DFT results

Q: What does PBE+D3(BJ) give for a (001) slab of CsI₃ (cesium iodide) [Pnma] (film thickness 10.1 Å) (remark: doubtful: it includes the strain energy of another functional's geometry)?
A: The γ_surf is 0.2 J m⁻².

Task: estimate the r2SCAN result for a (0001) slab of Mn-Sn compound Mn₃Sn [P6₃/mmc] (film thickness 6.5 Å) (remark: doubtful: it includes the strain energy of another functional's geometry).
Answer: γ_surf 0.6 J m⁻²

Q: What does PBEsol give for a (112̄0) slab of K-Cd-Zn-Bi compound K₂CdZnBi₂ [P6̄m2] (film thickness 4.8 Å)?
A: The γ_surf is 0.4 J m⁻².

Task: estimate the PBE result for a (110) slab of chalcopyrite AlCuS₂ (film thickness 7.4 Å) (remark: doubtful: it includes the strain energy of another functional's geometry).
Answer: γ_surf 0.5 J m⁻²

Q: What does SevenNet-l3i5 (machine-learned potential) give for a (010) slab of Ca-Au compound Ca₃Au [Pnma] (film thickness 4.9 Å)?
A: The γ_surf is 0.3 J m⁻².

Q: What does LDA give for a (010) slab of PtNiSi₂ (platinum nickel silicide) [Pmc2₁] (film thickness 11.7 Å) (remark: doubtful: it includes the strain energy of another functional's geometry)?
A: The γ_surf is 2.4 J m⁻².

Task: estimate the PET-OMat-S (machine-learned potential) result for a (010) slab of Ti₃CoPd₂Ge₃ (titanium cobalt palladium germanide) [Amm2] (film thickness 11.5 Å).
Answer: γ_surf 1.8 J m⁻²

Q: What does PBEsol give for a (010) slab of TaWSi₄ (tantalum tungsten silicide) [Cmmm] (film thickness 8.0 Å)?
A: The γ_surf is 2.4 J m⁻².

Q: What does PET-OMat-S (machine-learned potential) give for a (112̄0) slab of Al₂AsP [R3m] (film thickness 13.8 Å)?
A: The γ_surf is 0.8 J m⁻².

Q: What does PBE give for a (112̄0) slab of AgClGaSb [R3m] (film thickness 4.4 Å)?
A: The γ_surf is 0.2 J m⁻².

Task: estimate the PET-OMat-S (machine-learned potential) result for a (010) slab of AlBP₂ [Cm] (film thickness 8.3 Å).
Answer: γ_surf 0.6 J m⁻²

Task: estimate the r2SCAN+rVV10 result for a (100) slab of tetragonal O₂Zr (film thickness 5.4 Å) (remark: doubtful: it includes the strain energy of another functional's geometry).
Answer: γ_surf 2.1 J m⁻²
Experimentally, O2Zr (tetragonal, P42/nmc) has a mean surface energy of 0.9 J/m² (nanostructure, surface enthalpy, nanocrystalline samples, area from XRD crystallite size, oxide melt solution calorimetry).

Task: estimate the LDA result for a (111) slab of cuprite-type Ag₂O (film thickness 5.4 Å).
Answer: γ_surf 0.8 J m⁻²

Q: What does PBEsol give for the (10-10) surface of MgScPtSi [P63mc] (7.5 Å film)?
A: The γ_surf is 1.6 J m⁻².

Task: estimate the PBEsol result for a (001) slab of rock-salt CTi (film thickness 8.6 Å).
Answer: γ_surf 1.9 J m⁻²
In the lab, CTi (Fm-3m) shows a mean surface energy of 1.19 J/m² (face).

Q: What does PET-OMat-S (machine-learned potential) give for the (10-10) surface of AuCuIn2 [P-3m1] (10.9 Å film)?
A: The γ_surf is 0.6 J m⁻².

Task: estimate the WC result for a (001) slab of rock-salt NSc [Fm3̄m] (film thickness 9.0 Å).
Answer: γ_surf 1.4 J m⁻²

Task: estimate the PBEsol result for a (112̄0) slab of AlGaN₂ (aluminum gallium nitride) [P3m1] (film thickness 7.9 Å).
Answer: γ_surf 2.1 J m⁻²

Task: estimate the SevenNet-0 (machine-learned potential) result for a (100) slab of GeSc₂Se₂Te₂ [Imm2] (film thickness 8.3 Å).
Answer: γ_surf 0.1 J m⁻²

Q: What does PET-OMat-S (machine-learned potential) give for a (100) slab of W-Mo compound W₃Mo₂ [C2/m] (film thickness 13.0 Å)?
A: The γ_surf is 3.4 J m⁻².

Task: estimate the PET-OMat-S (machine-learned potential) result for a (0001) slab of Pt₂Bi₃Sb (platinum bismuth antimonide) [R3̄] (film thickness 4.0 Å).
Answer: γ_surf 0.3 J m⁻²

Task: estimate the PBEsol result for a (101̄1) slab of O₆TeY₂ [R3̄] (film thickness 9.8 Å).
Answer: γ_surf 0.8 J m⁻²

Q: What does PBE give for a (110) slab of CoNiSi₂ (cobalt nickel silicide) [Pmm2] (film thickness 8.6 Å) (remark: doubtful: it includes the strain energy of another functional's geometry)?
A: The γ_surf is 1.3 J m⁻².

Task: estimate the PET-OMat-S (machine-learned potential) result for a (110) slab of rock-salt NZr (film thickness 4.8 Å).
Answer: γ_surf 2.4 J m⁻²

Task: estimate the SevenNet-l3i5 (machine-learned potential) result for a (100) slab of PtPdSi (platinum palladium silicide) [I4̄m2] (film thickness 6.1 Å) (remark: doubtful).
Answer: γ_surf 1.2 J m⁻²

Task: estimate the PBEsol result for a (010) slab of Fe-Co compound Fe₃Co₂ [Fmmm] (film thickness 7.9 Å).
Answer: γ_surf 2.7 J m⁻²

Task: estimate the PBEsol result for the (001) surface of orthorhombic LaScO3 [Pnma] (5.6 Å film).
Answer: γ_surf 1.2 J m⁻²

Task: estimate the PET-OMAD-S (machine-learned potential) result for a (110) slab of orthorhombic tridymite (O₂Si) [C222₁] (film thickness 13.1 Å).
Answer: γ_surf 1.8 J m⁻²
Experimentally, O2Si (phase not stated) has a mean surface energy of 0.287 J/m² (surface free energy in vacuo).

Task: estimate the PBE result for the (010) surface of Pb5SSe2Te2 [R3m] (4.4 Å film) (remark: doubtful: it includes the strain energy of another functional's geometry).
Answer: γ_surf 0.2 J m⁻²

Q: What does RPBE give for the (100) surface of GaNbO4 [C2/m] (6.0 Å film) (remark: doubtful: it includes the strain energy of another functional's geometry)?
A: The γ_surf is 0.3 J m⁻².

Q: What does LDA give for a (112̄0) slab of AuInTe₂ (gold indium telluride) [P3m1] (film thickness 9.1 Å) (remark: doubtful: it includes the strain energy of another functional's geometry)?
A: The γ_surf is 0.2 J m⁻².

Task: estimate the LDA result for a (112̄0) slab of AlAsBBi [R3m] (film thickness 3.9 Å).
Answer: γ_surf 0.7 J m⁻²